First-principles data

(100) NbSiAs surface (space group P4/nmm), 8.7 Å film
functional: MACE-MPA-0 (machine-learned potential)
surface energy per unit area: 1.87 J/m2